DFT results

crystal	space group	case	functional	remark	result
NiRu7Si12	No. 21	-	r²SCAN	-	average distance between Ni and its 6 nearest neighbours 2.379 angstrom
Ca2Pt3ZnSi4	C222	-	HSE06	-	electronic density of states near the Fermi level (within about 0.4 eV) 0.321 states/eV per atom
MgCd3SeTe3	Amm2	As substituting for Se, 1 in 4	r2SCAN+D3(BJ)+SOC	doubtful: it includes the strain energy of another functional's geometry	energy of substitution 2.03 eV
Be2Zn3SSe4	No. 119	(100) face, 5.7-Å-thick slab	HSE06	-	average nearest-neighbor distance 2.275 angstrom; slab thickness between the outermost nuclei 4.292 angstrom; shortest nearest-neighbor distance 2.052 angstrom
Sr2Ca2Pt2Pd	No. 160	-	LDA	doubtful: it includes the strain energy of another functional's geometry	enthalpy of formation -0.68 eV/atom
Ir5Pt	No. 65	(100) face, 7.7-Å-thick slab	r²SCAN	-	E_vac − E_F 5.66 eV
Ni5Al3	Cmmm	Ag substituting for Ni (next to 6 Al and 7 Ni), 1 in 20	LDA	doubtful: it includes the strain energy of another functional's geometry	energy of substitution 1.55 eV
L12-ordered CrPt3	-	Bi on the Pt site (BiPt), 1 in every 24 substituted	PBEsol	doubtful	energy of substitution 1.57 eV
TiNiAl5	No. 160	Zr on the Ti site (ZrTi), 1 in every 4 substituted	LDA	doubtful: it includes the strain energy of another functional's geometry	energy of substitution 0.20 eV
PdAuCu3	C2/c	(001) surface, 4.3 Å film	EAM (force field)	-	surface energy σ 1.40 J/m^2
SrMnF6	No. 166	(11-20) face, 10.7-Å-thick slab	PET-OMat-S (machine-learned potential)	-	surface energy σ 0.16 J/m^2
Li2PbGeS3Se	No. 8	(010) face, 9.2-Å-thick slab	HSE06	-	calculated minimum direct energy gap 3.028 eV
L12 PtNi3	-	(311) face, 4.3-Å-thick slab	HISS	doubtful	magnetic moment 0.78 μB per atom
ScCo4Al8	No. 71	Cd on the Al site (CdAl) (next to 5 Al, 4 Co and 1 Sc), 1 in every 16 substituted	HSE06	-	energy of substitution 1.40 eV
ZrAgZn2	No. 225	-	r2SCAN+SOC	-	electronic density of states near the Fermi level (within about 0.2 eV) 0.426 states/eV per atom; Fermi velocity averaged over the Fermi surface 5.418 10⁵ m/s
ThCuPO	P4/nmm	(100) surface, 3.9 Å film	HSEsol	-	VBM depth below vacuum 4.19 eV
Pt2PdGe4	R-3m	(11-20) surface, 7.9 Å film	HSE06	-	electronic density of states near the Fermi level (within about 0.2 eV) 0.298 states/eV per atom
LaYAuZn	No. 99	(110) face, 10.2-Å-thick slab	vdW-DF-C09	doubtful: it includes the strain energy of another functional's geometry	surface energy σ 1.36 J/m^2
Ba4LaSn3O12	No. 229	neutral Ba vacancy (VBa), 40-site supercell	vdW-DF	-	electronic density of states near the Fermi level (within about 0.4 eV) 0.757 states/eV per atom
AgNi2GaF8	No. 65	-	PBEsol	-	lowest q = 0 optical phonon frequency ν_opt (minus sign if imaginary) 44.09 cm^-1
Fe5Co3	No. 229	-	PBEsol	-	density 8.614 g/cm³; average nearest-neighbor distance 2.426 angstrom; unit-cell parameter a 5.602 angstrom; average distance between Co and its 8 nearest neighbours 2.426 angstrom
ZrTi2Sn2Se10	No. 12	free-standing 2D crystal, 2 ML	HSE06+D3(BJ)	-	calculated minimum direct energy gap 0.955 eV
V2Ru3Ir3	No. 187	neutral Ir antisite on the vanadium site (Ir_V) (site 2 of 2), 24-site supercell	mBEEF	-	electronic density of states near the Fermi level (within about 0.4 eV) 0.764 states/eV per atom
Ga5N3SeS2	No. 25	-	PBEsol	-	reflectivity R(λ = 589 nm) 24.27 %; n at 589 nm 2.923; extinction coefficient k at 589 nm 0.218; n at 193 nm 2.309; extinction coefficient k at 193 nm 2.151